First-principles data

1. Sr-Mg-Rh compound SrMg2Rh2 (#139), neutral V_Rh defect, 25-atom cell, from the pure elements: DFT-LDA (remark: doubtful: it includes the strain energy of another functional's geometry) formation energy 0.53 eV
2. Zr-Ta-Ir compound ZrTaIr6 (#123), neutral Zr_Ta defect, 32-atom cell, from the pure elements: r2SCAN+SOC formation energy -0.15 eV
3. Ga7AlP8 (gallium aluminum phosphide) (#6), neutral V_Ga defect (site 3 of 5), 32-atom cell, from the pure elements: PBEsol+D3(BJ) (remark: doubtful: it includes the strain energy of another functional's geometry) formation energy 4.77 eV
4. Hf2SSe7Ta2 (#156), neutral V_Se defect (site 4 of 7), 36-atom cell, from the pure elements: r2SCAN+D3(BJ) (remark: doubtful: the cell's symmetry or starting geometry may have kept it from a lower structure) formation energy 3.97 eV
5. Mo-Pt compound MoPt3 (#123), neutral Pt_Mo defect, 36-atom cell, Mo-rich: PET-MAD-S 1.6 (machine-learned potential) formation energy 0.94 eV
6. MoRu7Co2 (Cm), neutral Co vacancy (site 1 of 2), 30-atom cell, from the pure elements: r2SCAN meta-GGA formation energy 2.10 eV
7. Cd2Sn3ZnO6 (cadmium tin zinc oxide) (#8), neutral V_Cd defect (4-fold site), 24-atom cell, from the pure elements: rVV10 (remark: doubtful: it relaxed to a cell whose proportions differ from the given one's by over 8%) formation energy 2.07 eV
8. Ca-Au-In-Al compound Ca2Au3InAl4 (#115), neutral In_i defect, 30-atom cell, from the pure elements: BEEF-vdW (remark: doubtful: it includes the strain energy of another functional's geometry) formation energy 1.98 eV
9. Cd2SSe2Zn (#156), neutral V_Cd defect (site 2 of 4), 36-atom cell, from the pure elements: PET-OMat-S (machine-learned potential) formation energy 3.50 eV
10. Ba-Ag-Zn compound BaAg10Zn2 (#2), neutral H_i defect, 26-atom cell, from the pure elements: PET-OMat-S (machine-learned potential) formation energy 0.26 eV
11. BiCa5Si2 (#69), neutral Ca_i defect, 32-atom cell, from the pure elements: PET-OMat-S (machine-learned potential) formation energy 2.51 eV
12. Chevrel-phase YMo6S8 (R-3), neutral S vacancy (next to 3 Mo and 1 Y), 30-atom cell, from the pure elements: HSE06 hybrid DFT (remark: doubtful: it includes the strain energy of another functional's geometry) formation energy 3.28 eV
13. Mo4Cr5 (I4/mmm), neutral Cr vacancy (14-fold site), 27-atom cell, Mo-rich: HSE06 hybrid DFT (remark: doubtful: it includes the strain energy of another functional's geometry) formation energy 3.38 eV
14. η2-AlCu, neutral V_Cu defect (site 2 of 3), 30-atom cell, Al-rich: r2SCAN meta-GGA formation energy 0.56 eV
15. Sc4AgCu2Zn (R-3m), neutral Zn-on-Ag antisite, 32-atom cell, from the pure elements: HSE06 hybrid DFT (remark: doubtful: it includes the strain energy of another functional's geometry) formation energy -0.27 eV
16. AlAs2In5Sb4 (#1), neutral As_Sb defect (site 4 of 4), 36-atom cell, from the pure elements: r2SCAN+D3(BJ) formation energy -0.34 eV
17. Co4NiVS8 (cobalt nickel vanadium sulfide) (#160), neutral v_S defect (next to 4 Co), 28-atom cell, from the pure elements: r2SCAN meta-GGA (remark: doubtful) formation energy 2.61 eV
18. SrIrGe3 (strontium iridium germanide) (#107), neutral V_Ge defect (5-fold site), 25-atom cell, from the pure elements: HSE06 hybrid DFT (remark: doubtful: it includes the strain energy of another functional's geometry) formation energy 1.88 eV
19. MgLaSb2 (P4/nmm), neutral La vacancy, 64-atom cell, from the pure elements: r2SCAN meta-GGA formation energy 2.44 eV
20. PtCu6Zn (P4/mmm), neutral Cu vacancy (site 1 of 2), 32-atom cell, from the pure elements: HSE06 hybrid DFT (remark: doubtful: it includes the strain energy of another functional's geometry) formation energy 1.00 eV
21. Ca4HfNb3N8 (calcium hafnium niobium nitride) (#166), neutral H_i defect, 32-atom cell, from the pure elements: HSE06 hybrid DFT (remark: doubtful: it includes the strain energy of another functional's geometry) formation energy 1.05 eV
22. N8Si3Sn3 (#5), neutral V_N defect (site 3 of 4), 28-atom cell, from the pure elements: mBEEF (remark: doubtful: it includes the strain energy of another functional's geometry) formation energy 3.05 eV
23. AcBr2I (Cmcm), neutral Br vacancy, 24-atom cell, from the pure elements: r2SCAN+D3(BJ) formation energy 4.22 eV
24. YScSe2 (yttrium scandium selenide) (#123), neutral Sc_Se defect (next to 4 Sc and 2 Y), 32-atom cell, from the pure elements: r2SCAN+D3(BJ)-ATM+SOC (remark: doubtful: it includes the strain energy of another functional's geometry) formation energy 5.42 eV